Simulation summary

- BiSnAu (No. 107): BEEF-vdW density of states within about 0.2 eV of the Fermi energy 0.391 states/eV per atom, average Fermi velocity 8.882 10⁵ m/s
- Re₂TaAl₅Ti (No. 8): r2SCAN density of states within about 0.2 eV of the Fermi energy 0.485 states/eV per atom